HfTiTaSn (space group P4mm)
functional: DFT-PBEsol
atomic volume: 18.9 Å^3/atom

Y3B2 (space group #166)
functional: optB88-vdW
electronic DOS in a window of about ±0.2 eV centered on the Fermi energy: 1.103 states/eV per atom

HgCd4STe4 (space group #160), biaxial ε∥ = +0.8%, (0001) plane
functional: DFT-PBEsol
strain energy Es: 0.954 meV/atom
average in-plane stress (tensile positive): 0.590 GPa

Al4P3As (space group R3m), at 6 GPa
functional: DFT-PBEsol
calculated Eg^dir: 2.023 eV

L12 CrNi3
functional: DFT-PBEsol
net magnetic moment μ: 0.54 μ_B/atom

In2Ga3P3As2 (space group #160), biaxial ε∥ = +1.5%, (11-20) plane
functional: MACE-MPA-0+D3(BJ) (machine-learned potential)
remark: without LO-TO splitting
highest phonon wavenumber at q = 0 (without LO–TO splitting): 353 cm^-1

KNaNb2O6 (space group #160)
functional: DFT-r2SCAN
remark: doubtful: the cell and its end members may not have kept one structure
mixing energy relative to KNbO3 and NaNbO3 in the R3m structure: 3.034 meV/atom

SrBi2O4 (space group #166), +4.5% strain along [11-20], no Poisson relaxation
functional: CHGNet 0.3.0+D3(BJ) (machine-learned potential)
remark: without LO-TO splitting
highest phonon wavenumber at q = 0 (without LO–TO splitting): 630 cm^-1

Ba4BiAsO8 (space group #65)
functional: BEEF-vdW
hole effective mass (harmonic mean over directions): 1.307 m₀

Hf4Ru (space group #87)
functional: optPBE-vdW
atomic volume: 20.2 Å^3/atom

LaAuZnAl2 (space group #119)
functional: PET-MAD-S 1.6 (machine-learned potential)
lowest q = 0 optical phonon frequency ν_opt (minus sign if imaginary): 58.57 cm^-1

SiGe (space group Imm2), -2.4% biaxial strain in the (001) plane
functional: DFT-PBEsol
lowest q = 0 optical phonon frequency ν_opt (minus sign if imaginary): 89.60 cm^-1

Ba2OsBiO6 (space group #148), uniaxial [1-100] strain of +0.75%
functional: DFT-PBEsol
remark: not the ground state
lowest q = 0 optical phonon frequency ν_opt (minus sign if imaginary): 62.14 cm^-1

VMoSi3Ge (space group #8), biaxial ε∥ = +1.5%, (100) plane
functional: r2SCAN+SOC
electronic DOS in a window of about ±0.2 eV centered on the Fermi energy: 0.347 states/eV per atom
strain energy Es: 7.560 meV/atom
average in-plane stress (tensile positive): 5.869 GPa

Ta3Mo (space group #129)
functional: DFT-r2SCAN
electronic DOS in a window of about ±0.2 eV centered on the Fermi energy: 1.099 states/eV per atom

TiSiC2 (space group #115), under an applied pressure of 10 GPa
functional: TPSSh
calculated Eg: 1.20 eV

SnBi4Se7 (space group #164)
functional: HISS
calculated Eg: 0.87 eV

SnPtS2Se2 (space group #8)
functional: vdW-DF-cx
remark: doubtful: it includes the strain energy of another functional's geometry
heat of formation: -0.51 eV/atom

ordered Rb0.75K0.25I (space group #65)
functional: HSE06+BSE
589 nm refractive index with excitonic contributions included: 1.912

CaC4Se4 (space group I41/amd)
functional: DFT-PBEsol
remark: doubtful
average high-frequency dielectric constant: 8.487
mean long-wavelength refractive index: 2.913

Hg3Zn5S5Se3 (space group P3m1), +2.4% biaxial strain in the (0001) plane, other dimensions held
functional: PET-OMAD-S (machine-learned potential)
lowest q = 0 optical phonon frequency ν_opt (minus sign if imaginary): 17.52 cm^-1

Y3AuAg2 (space group #164)
functional: BEEF-vdW
atomic volume: 24.2 Å^3/atom

InGa3PSb3 (space group #38)
functional: DFT-PBEsol
isotropic aggregate VS: 2.212 km/s
Debye temperature (elastic): 242.3 K

NbRhPb (space group #216)
functional: DFT-PBEsol
heat of formation: -0.15 eV/atom